Computed values

[transition-state theory on r²SCAN+rVV10] amorphous SiO2 with 4.1 OH per nm², Mo(CO)6 adsorbed on a full inhibitor layer of methanesulfonic acid (bound by MeSO3H + OH* → CH3SO3* + H2O; 3.4 per nm²), less one molecule per cell,, 1.45 nm² cell, gas at 10 Pa (remark: not checked against measurements; one patch of a glass that a learned potential made; the slab has a lower form; with estimated vibrations): log10 θ_eq of the intact molecule at 250 °C, neglecting reactions = -4.8